Formula	Case	Method	Remark	Ead (negative values indicate attraction to the surface) [eV]
BuOH adsorbed on α-cristobalite SiO2(101) with 4.9 single silanols per nm²	coverage 0.61 per nm², intact	r2SCAN+rVV10	this method missed its lab check	-0.98